| Compound | Space group | Functional | Result |
|---|---|---|---|
| Pt3CuGe4 | Pm, no. 6 | r2SCAN+rVV10 | density 12.23 g/cm³; energy above competing phases 47 meV/atom; cohesive energy 5.17 eV/atom; states at Fermi level 0.27 per eV per atom |
| In13P11S3 | Cc, no. 9 | r2SCAN+rVV10 | density 4.59 g/cm³; energy above competing phases 19 meV/atom; cohesive energy 3.47 eV/atom |
| S | P21212, no. 18 | rev-vdW-DF2 | net moment 0.00 μB per atom |
| SrCuC | P-1 | DFT (r2SCAN) | volume 18.8 Å³ per atom |
| La5Ti4OsO18 | R3, no. 146 | r2SCAN+U | volume 12.5 Å³ per atom |
| Na4Sr4Ti3GeRu4O24 | P-43m, no. 215 | DFT (r2SCAN) | volume 11.5 Å³ per atom |
| Sc3TiW6Si8 | P21, no. 4 | DFT-PBEsol | shear modulus 107 GPa; Young's modulus 273 GPa |
| Cs2S2 | Immm, no. 71 | r2SCAN+rVV10 | energy of formation -1.15 eV per atom |
| MgZnNiPtS4 | P1, no. 1 | r2SCAN+rVV10 | largest atomic moment 1.38 μB; magnetisation 0.00 T; lead of parallel spins over the best other order -25 meV per magnetic atom |
| (0 1 0) Sr3Ca5Mn8O24 surface | Pmc21, no. 26 | r2SCAN+U | surface energy 1.34 J/m² |
| Hf5Ti12Pd6Cu2 | I4/mmm | DFT-PBEsol | shear modulus 59 GPa; Young's modulus 157 GPa |
| Ti3CdC2 | R-3m, no. 166 | DFT (r2SCAN) | shear modulus 61.1 GPa; Young's modulus 160 GPa |